{"compound": "clean amorphous HfO2 surface", "system": "C atom (in C2H5S; bonded to 3 H and C) of reacted EtSH (split into C2H5S (on Hf) and H (on O)), coverage 0.84 per nm²", "method": "HSE06 ΔSCF on r²SCAN+rVV10 geometries", "remark": "not checked against measurements; one small patch, and a learned potential made the glass; other products may be lower", "C 1s binding energy shift relative to C bonded to 3 H and C in gas-phase ethanethiol [eV]": -1.17}
{"compound": "α-cristobalite SiO2(101) with 4.9 single silanols per nm²", "system": "C atom (in a molecule with no bond to the surface; bonded to H and 2 C; one of 3 alike) of intact adsorbed pyridine, coverage 0.61 per nm²", "method": "HSE06 ΔSCF on r²SCAN+rVV10 geometries", "remark": "not checked against measurements", "ΔE_B(C 1s) vs. C bonded to H and 2 C in pyridine gas, averaged over 3 such atoms [eV]": -0.03}